First-principles data

PBE0-D3(BJ) predicts that gaseous ZnH(NEtMe) has a Zn-L bond length (L bound through H) of 1.503 Å, a Zn-L bond length (L bound through N) of 1.807 Å, an intrinsic atomic orbital charge on the central Zn of 1.17 e and a QTAIM atomic charge q(Zn) at the central atom of 0.87 e.
PBE0-D3(BJ) gives gaseous ZnH(NHtBu) a Zn-L bond length (L bound through H) of 1.503 Å, a Zn-L bond length (L bound through N) of 1.801 Å, an intrinsic atomic orbital charge on the central Zn of 1.18 e and a QTAIM atomic charge q(Zn) at the central atom of 0.88 e.